First-principles data

LAK on r²SCAN geometries run on amorphous InGaO_x (In/Ga = 1/1), Ga atom (neighbours O at 1.84 and 1.92 Å; H at 1.63 Å; nearest metal In at 2.88 Å; 1.63 Å from the defect) with the most spin in its sphere at an O vacancy holding one H (charge 0; as H on metal; the missing O was bonded to 3 In and 1 Ga; nearest metals Ga at 1.7 Å, In at 2.2 Å, In at 2.7 Å, In at 2.8 Å and Ga at 3.5 Å) (remark: a learned potential made the glass; this form is never the stable one in HSE06) finished: net s spin on the atom (in its PAW sphere) = 0.118 electrons, net p spin on the atom (in its PAW sphere) = 0.124 electrons, net d spin on the atom (in its PAW sphere) = 0.006 electrons